First-principles data

r2SCAN+rVV10 run on C18H13ClN2O (P-1) finished: E_f = -0.04 eV atom⁻¹
DFT (r2SCAN) run on V6Ge2P (P-62m) finished: E_f = -0.55 eV atom⁻¹
r2SCAN+rVV10 run on Tl2WCl8 (C2/m, #12) finished: E_f = -1.06 eV atom⁻¹
r2SCAN+rVV10 run on CsTlHgS2 (P2/c) finished: E_f = -0.67 eV atom⁻¹